Calculated properties

According to DFT (PBEsol), the (001) SC16 AlAs surface (film thickness 7.0 Å) has an EA of 4.00 eV. Experimentally, AlAs (F-43m) has an electron affinity of 3.5 eV (300 K).
According to r2SCAN meta-GGA, the (010) surface of TiO2 (Pnma) (9.2 Å film) has an ionization energy of 7.66 eV. Experiment gives TiO2 (phase not stated) an ionisation energy of 7.3 eV.
According to DFT (PBE), Ge23AsSi8 (P3m1) (remark: doubtful) has a maximum spin magnetic moment on a single atom of 0.006 μ_B.
According to PET-OMat-S (machine-learned potential), a neutral silicon vacancy in rhombohedral HfSiC2 (R3m) (vs. pure elements, 28 atoms/cell) has an energy of formation of 5.76 eV.
At the DFT (PBE) level, the (110) rocksalt SrO surface (film thickness 5.4 Å) (remark: doubtful: it includes the strain energy of another functional's geometry) shows a specific surface energy of 1.29 J m⁻².
At the MACE-MPA-0 (machine-learned potential) level, the (001) surface of TaNiB2 (Pnma) (12.2 Å film) shows a specific surface energy of 2.95 J m⁻².
At the DFT (PBE) level, Ga substituting for Ti in HfTiSe2Te2 (P3m1) (1 in 4) shows a density of states within about 0.4 eV of the Fermi energy of 0.281 states/eV per atom.
At the DFT (PBE) level, a neutral interstitial boron atom in hexagonal Pt2Sn3 (P63/mmc) (supercell of 30 atoms, under tin-rich conditions) (remark: doubtful: it includes the strain energy of another functional's geometry) shows an energy of formation of 2.77 eV.
At the HSE06@PBE level, the (010) monoclinic GaAl5P2As4 surface (Cm) (film thickness 18.0 Å) shows a theoretical minimum vertical band gap of 2.183 eV.
According to PBE+D3(BJ), neutral antisite carbon on the boron sublattice in orthorhombic LiB2C4 (Cmmm) (vs. pure elements, 28 atoms/cell) (remark: doubtful: it includes the strain energy of another functional's geometry) has an energy of formation of -1.40 eV.
At the PBE+D3(BJ) level, neutral antisite selenium on the gallium sublattice (site 6 of 6) in monoclinic Ga6TeSe5 (Cm) (simulation box of 36 atoms) shows an average outward displacement of the defect's nearest neighbors of 0.147 Å and a max. displacement of host atoms of 0.485 Å.
At the PET-MAD-S 1.6 (machine-learned potential) level, tetragonal PtCuAl4 (I422) shows a V/N of 15.3 Å^3/atom.
At the DFT (PBE) level, the (10-10) trigonal PdAuSn2 surface (P-3m1) (film thickness 11.0 Å) shows an average distance from each atom to its closest neighbor of 2.760 Å, a vertical distance between the film's topmost and bottommost nuclei of 9.413 Å and a minimum interatomic distance of 2.729 Å.
According to HSE06 hybrid DFT, a neutral S vacancy (next to 4 Cd) in Cd2HgS3 (P3m1) (under -1% of biaxial strain in the (0001) plane ({111} on the underlying cubic axes), 24-atom cell) has a theoretical largest gap near EF of 1.367 eV and a theoretical ε(lowest unoccupied) − ε(highest occupied) of 1.367 eV.
According to DFT (PBE), tetragonal CoPtSi4 (P4/mmm) has an E_f of -0.40 eV per atom.
According to RPBE, a 2D sheet of Ta2V2TeSe7 has a net magnetization of 0.24 μ_B/atom.
At the PBE+D3(BJ) level, TiSnSe4 (P2/m) shows a V/N of 23.3 Å^3/atom.
According to vdW-DF-C09, a (001) slab of MgHg2 (thickness t ≈ 14 Å (ordered-cell indices)) has a density of states within about 0.2 eV of the Fermi energy of 0.365 states/eV per atom.
At the DFT (PBEsol) level, monoclinic Li4Cd2SiGeO8 (Pm) shows an average distance from Ge to its 4 nearest neighbors of 1.770 Å and an average distance from Si to its 4 nearest neighbors of 1.651 Å.
At the HSE06@PBE level, the (11-20) trigonal Zn2SSe surface (P3m1) (film thickness 3.8 Å) shows an ionization energy of 6.72 eV.
At the HSE06 hybrid DFT level, a (001) slab of PbTe (roughly 10 Å in thickness, outermost Pb sites occupied by Sn) (remark: doubtful: the step to a band edge, which was taken from another method's bands, may not hold here) shows an ionization energy of 4.49 eV.
According to DFT (PBE), MoWCr2Si8 (P-1) (remark: doubtful: it includes the strain energy of another functional's geometry) has an E_f of -0.35 eV per atom.
At the PET-MAD-S 1.6 (machine-learned potential) level, Sr3CaMg8 (P3m1) shows a Voigt–Reuss–Hill shear modulus of 16.84 GPa, a Young's modulus E in the Hill approximation of 41.29 GPa, a highest phonon frequency at q = 0 for the cell used in the calculation of 238.6 1/cm, a ΔE_mix vs. P63/mmc CaMg2 and P63/mmc SrMg2 of 2.215 meV/atom, a Poisson's ratio (Hill) of 0.226 and a longitudinal sound velocity vl (polycrystalline) of 4.648 km/s.
At the DFT (PBEsol) level, titanium at the tantalum position (site 1 of 2) in rhombohedral LiAgTa2O6 (R3) (1 of 8 replaced) (remark: doubtful) shows a total magnetic moment per cell of 1 μ_B and a maximum spin magnetic moment on a single atom of 0.240 μ_B.
According to PET-MAD-S 1.6+D3(BJ) (machine-learned potential), the (11-20) trigonal InGaAlAs3 surface (P3m1) (film thickness 4.2 Å) has a specific surface energy of 0.66 J m⁻².
According to HSE06 hybrid DFT, monoclinic Al5InAs6 (Cm) has a theoretical E_gap of 2.10 eV.
According to DFT (PBE), the (010) monoclinic Zn4S3Se surface (Cm) (film thickness 9.8 Å) has a theoretical E_gap of 2.16 eV.
According to HSE06 hybrid DFT, a neutral yttrium vacancy in tetragonal InYAl2N4 (P-42m) (simulation box of 32 atoms) has a theoretical ε(lowest unoccupied) − ε(highest occupied) of 0.715 eV, a total magnetic moment per cell of 3 μ_B and a maximum spin magnetic moment on a single atom of 0.493 μ_B.
At the PET-OMat-S (machine-learned potential) level, the (11-20) rhombohedral In2CTe surface (R3m) (film thickness 5.9 Å) shows a specific surface energy of 0.47 J m⁻².
According to PET-OMat-S (machine-learned potential), the (11-20) trigonal GaAlPSb surface (P3m1) (film thickness 8.2 Å) has a specific surface energy of 0.38 J m⁻².
At the r2SCAN+rVV10 level, the (311) face-centered cubic Rh surface (film thickness 9.1 Å) shows an electron work function of 4.90 eV. When Rh (fcc, Fm-3m) is measured, the work function is 4.8 eV (photoelectric).
According to DFT (PBE), orthorhombic Fe2Co3PtNi2 (Fmm2) has a net magnetization of 1.44 μ_B/atom.